DFT results

DFT-PBEsol gives a neutral molybdenum vacancy in TaW2MoN4 (No. 156) (supercell of 32 atoms) a density of states within about 0.4 eV of the Fermi level of 0.519 states/eV per atom. DFT-r2SCAN gives carbon replacing nitrogen (site 1 of 3) in HfZr5N6 (No. 187) (5.56% C-doped) a density of states within about 0.4 eV of the Fermi level of 0.250 states/eV per atom. r2SCAN+rVV10 predicts that NbW (Pm) has a density of states within about 0.4 eV of the Fermi level of 0.655 states/eV per atom. DFT-r2SCAN predicts that vanadium replacing tungsten (next to 2 Re and 6 W) in W6Re (No. 12) (16.7% V-doped) has a density of states within about 0.4 eV of the Fermi level of 0.484 states/eV per atom.